First-principles data

r²SCAN+rVV10 gives the reaction Si-O + NH3 → Si-NH2 + H-O of one molecule with one Si-O bond in amorphous SiOCN containing 11 atomic percent hydrogen (modeled as Si40O40N18C10H14) (at one 1.68 Å bond picked for a low transition state, with the attacked Si bonded to 2 O, 1 N and 1 C, and the leaving O to 2 Si at an angle of 153° to the bond) (remark: the glass is a bond-switching model; the highest of 2 saddles) a ZPE(TS) − ZPE(free gas) − ZPE(empty glass) of 0.12 eV.